At the DFT-r2SCAN level, W3MoSi8 in Cmmm shows a formation energy of -0.35 eV/atom.